Computed values

| Crystal | Symmetry | Functional | Result |
|---|---|---|---|
| NaAl11O17 | R3m | r2SCAN | density of states effective mass for electrons 0.46 m0; effective density of states at the conduction band edge at room temperature 7.8e+18 cm^-3; energy distance from the lowest conduction band to the next 1.37 eV; m_h* 19 m0; hole density-of-states effective mass 20 m0; VB effective density of states at room temperature 2.2e+21 cm^-3 |
| Rb₃K₃CoF₈ | R3̄m | r²SCAN+U | magnetic moment 0.20 μB per atom |